PBE predicts that the (10-10) surface of WN [P63mc] (10.0 Å film) (remark: doubtful: it includes the strain energy of another functional's geometry) has a surface energy of 1.02 J/m².
PET-OMAD-S (machine-learned potential) predicts that the (100) surface of LaCu2Si2 [I4/mmm] (8.2 Å film) has a surface energy of 1.34 J/m².
EAM (force field) predicts that the (10-11) surface of Ni3Au2 [R-3m] (9.4 Å film) has a surface energy of 1.34 J/m².
PBEsol gives a wurtzite gallium arsenide(101̄0) slab (film thickness 6.9 Å) a surface energy of 0.57 J/m². Experimentally, GaAs (F-43m) has a surface energy of 0.87 J/m² ((110) face, fracture energy, fracture experiments).
PBEsol predicts that a hexagonal TaNbN₂(112̄0) slab [P6̄m2] (film thickness 5.9 Å) (remark: doubtful: it includes the strain energy of another functional's geometry) has a surface energy of 3.39 J/m².
PBEsol predicts that the (100) surface of Ga3As2Sb [I-4m2] (4.1 Å film) has a surface energy of 0.52 J/m².
PBE gives a beta-zirconium monosilicide(110) slab [Cmcm] (film thickness 10.5 Å) (remark: doubtful: it includes the strain energy of another functional's geometry) a surface energy of 2.43 J/m².
PBEsol+D3(BJ) gives a trigonal GaAl₂As₂P(112̄0) slab [P3m1] (film thickness 4.0 Å) (remark: doubtful: it includes the strain energy of another functional's geometry) a surface energy of 0.91 J/m².
PBEsol gives the (010) surface of orthorhombic vanadium dioxide (VO₂) [Pnma] (film thickness 7.6 Å) a surface energy of 0.54 J/m².
PBE predicts that the (001) surface of HfTiO4 [P21/c] (7.8 Å film) has a surface energy of 1.19 J/m².
PBE predicts that the (001) surface of cubic manganese disulfide (MnS₂) [Pa3̄] (film thickness 11.0 Å) has a surface energy of 0.74 J/m².
r2SCAN+D3(BJ) gives a monoclinic SnGeSiN₄(010) slab [P2₁/m] (film thickness 4.7 Å) (remark: doubtful: it includes the strain energy of another functional's geometry) a surface energy of 2.35 J/m².